First-principles data

PH3 adsorbed on bare α-Al2O3(0001), coverage 0.73 per nm², intact; ωB97M-V//r²SCAN+rVV10 (remark: not checked against measurements); adsorption energy, defined as E(adsorbate/surface) − E(surface) − E(free adsorbate): -0.89 eV
EtSH adsorbed on hydroxylated monoclinic HfO2(-111), with 2.3 terminal OH and 2.3 bridging OH per nm², coverage 0.76 per nm², intact; RPA@PBEsol//r²SCAN+rVV10 (remark: not checked against measurements); adsorption energy, defined as E(adsorbate/surface) − E(surface) − E(free adsorbate): -0.92 eV